Simulation summary

At the rev-vdW-DF2 level, RhCl(CO)<sub>2</sub>* → Rh(CO)<sub>2</sub>* + Cl* on Rh(111) precovered with 6.0 CH<sub>3</sub>/nm² (slab cell with a surface area of 1.01 nm²) (remark: the layer rearranges into a higher form than its reference, and a lower one may exist; the search may have missed a lower arrangement of the layer) shows a TS Rh···Cl distance (bond cleavage) of 2.87 angstrom, a ν‡ (magnitude of the imaginary frequency, fixed slab) of 47 cm-1, a total net Bader charge of the adsorbed species in the TS geometry of -0.57 e and a zero-point energy correction to the forward activation energy of -0.02 eV.